formula & space group & case & theory & remark & result \\
\hline
C & Fd$\bar{3}$m & defect pair of the H interstitial and Mg on a lattice site, charge 0, spin 1/2, about Cs symmetry, nucleus: C with 4 C at 1.50 to 1.60 Å and 1 Mg at 2.01 Å, 1.53 Å from the atom with the most spin, mean of 2 alike & DD-PBE0 on HSE06 geometries & - & isotropic HFCC for ¹³C -9.30 MHz; dipolar ¹³C hyperfine coupling constant T (A∥ = a$_{iso}$ + 2T) 1.47 MHz; net unpaired spin inside the atomic Voronoi polyhedron 0.003 electrons \\
aqueous cleavage of the Si-C bond of Si(OH)$_3$-CF$_3$ (a cluster model of a low-k film, as made or after a plasma) by acid hydrolysis with H$_3$O⁺ & - & 3 additional explicit water molecules, 1 M etchant, associative mechanism & ωB97M-V/SMD//B3LYP-D4 & this method missed its lab check; probably too high, as the hydronium must stay beside the bond & maximum Gibbs energy rise from the reactants or any minimum to a later transition state at 25 °C 146.5 kJ/mol; per-bond log10 TST rate (rate in s⁻¹) for 1 M etchant at T = 25 °C -12.9; per-bond log_10(k$_{TST}$/L mol⁻¹ s⁻¹) at 25 °C in the dilute limit -12.9 \\
subsurface P_i in Mo(111) & - & energetically most favourable site 2.15–4.3 Å into the slab, at 1.9 P atoms per square nanometre & rev-vdW-DF2 & run without spin, though it may be magnetic; metastable, as a structure with a displaced host atom lies over 1 eV lower & largest host-lattice atomic displacement u$_{max}$ 0.85 Å; energy penalty for host lattice deformation 3.92 eV \\
fluorinated bixbyite-type Y$_2$O$_3$(111) with 3.1 F atoms/nm² in bridge sites & - & O atom (in ClMoO2; bonded to Mo) of reacted MoO2Cl2 (split into ClMoO2 (on O and Y) and Cl (on Y)), at a coverage of 0.52/nm² & r2SCAN on r2SCAN+rVV10 geometries & other products may be lower & initial-state Bader charge of O (no core hole) -0.80 e \\